tetragonal (P42/nmc) ZrO2 doped with 6.25 at.% Si (cation basis) (coherent with the (001) plane of the polar phase at +2% biaxial strain, in its own most stable orientation, one SQS supercell (Zr30Si2O64)) was studied in r²SCAN+rVV10 (remark: the tetragonal cell is distorted, and is tetragonal only on average), where its average transverse effective charge Z*_T of Si equals 3.93 e, its average transverse effective charge Z*_T of Zr equals 5.29 e and its average transverse effective charge Z*_T of O equals -2.60 e. Within ωB97M-V//ωB97X-D3(BJ), gaseous AlCl2(OH) (name: dichloro(hydroxo)aluminium) (remark: not checked against measurements) is found to have an IE_v of 11.90 eV, an adiabatic ionization potential of 11.20 eV, an EA_adiab of 0.80 eV and a vertical electron detachment energy of the anion of 2.08 eV. subsurface interstitial H under the Ru(0001) surface (the most weakly bound atom of an adsorbed layer of 15.7 H atoms/nm² (9 per cell), with the others left on the surface, most stable site 2.15 to 4.3 Å deep) was studied in rev-vdW-DF2 (remark: this method missed its lab check on pure metals), where its ΔE vs. H(ads) equals 0.86 eV. the gas-phase dissociation GeMe3(SiCl3)⁻ → GeMe3 + SiCl3⁻ was studied in ωB97M-V//ωB97X-D3(BJ) (remark: not checked against measurements), where its dissociation energy at 0 K equals 0.81 eV.